Crystal & Case & Method & Result \\
\hline
transition state of the gas-phase ligand exchange NiH(tmeda)Cl + SiH4 → NiH2(tmeda) + SiH3Cl & singlet path; tmeda: tetramethylethylenediamine & ωB97X-D3(BJ) & Si-Cl distance (forming bond) 2.22 Å; Si-Cl Mayer bond order (forming bond) 0.80 \\
activated complex of the gas-phase ligand exchange Nb(CH$_3$)$_3$Cl$_2$ + SiH$_3$N(CH$_3$)$_2$ → Nb(N(CH$_3$)$_2$)(CH$_3$)$_3$Cl + SiH$_3$Cl & singlet path & ωB97X-D3(BJ) & Si-Cl distance (forming bond) 2.13 Å; Si-Cl Mayer bond order (forming bond) 0.89 \\
SiH$_2$ClF + HF → SiH$_2$F$_2$ + HCl (gas-phase protonolysis) & - & ωB97X-D3(BJ) & Si-Cl distance (reacting bond in the first reactant) 2.04 Å; Si-Cl Mayer bond order (reacting bond in the first reactant) 1.18; Hirshfeld charge on the Si in the first reactant 0.44 e; H-F distance (reacting bond in the second reactant) 0.93 Å; H-F Mayer bond order (reacting bond in the second reactant) 0.97 \\
gas-phase adduct of Ru(CH$_2$CHCH$_2$)$_2$ with SiH$_2$Cl$_2$ preceding oxidative addition to form Ru(CH$_2$CHCH$_2$)$_2$(SiH$_2$Cl)Cl & singlet & ωB97X-D3(BJ) & Si-Cl distance (bond that the reaction breaks) 2.10 Å; Si-Cl Mayer bond order (bond that the reaction breaks) 1.06; Ru-Si distance (bond that the reaction forms) 2.27 Å; Ru-Si Mayer bond order (bond that the reaction forms) 0.90; Ru-Cl distance (bond that the reaction forms) 3.55 Å; Ru-Cl Mayer bond order (bond that the reaction forms) 0.05 \\
the product complex of the gas-phase ligand exchange TiH2CpCl + SiH4 → TiH3Cp + SiH3Cl & singlet & ωB97X-D3(BJ) & Si-Cl distance (bond that the reaction forms) 2.09 Å; Si-Cl Mayer bond order (bond that the reaction forms) 1.10 \\
intermediate of the gas-phase ligand exchange MoCp2Cl2 + SiH3N(CH3)2 → Mo(N(CH3)2)Cp2Cl + SiH3Cl & singlet, whose only reacting bonds are the old Si-N and the new Mo-N & ωB97X-D3(BJ) & Si-Cl distance (bond that the reaction forms) 3.07 Å; Si-Cl Mayer bond order (bond that the reaction forms) 0.23 \\
gas-phase abstraction reaction of SiH$_2$Cl$_2$ with GeH$_3$ to give SiH$_2$Cl and GeH$_3$Cl & - & ωB97X-D3(BJ) & Si-Cl distance (reacting bond in the first reactant) 2.04 Å; Si-Cl Mayer bond order (reacting bond in the first reactant) 1.18; Hirshfeld charge on the Si in the first reactant 0.35 e \\